| crystal | system | method | remark | Hf 4f7/2 core-electron binding energy (CEBE) from the adsorbate-free substrate's vacuum level on a scale anchored to one measured line [eV] |
|---|---|---|---|---|
| a-HfO$_2$ functionalized with OH at 6.7 groups/nm² | Hf atom (in C6H18HfN3; bonded to 3 N, and to 2 O of the surface) of the adsorbed product of the step O-H* + Hf(NMe2)4 → O-Hf(NMe2)3* + HNMe2, 0.84 nm⁻² coverage | PBEsol ΔSCF on r²SCAN+rVV10 geometries | its lab check passed, but had no case like this; one small patch, and a learned potential made the glass; its calibration, in a metal, may not carry over; the product may have lower forms; less sure for a transition metal in a compound | 19.68 |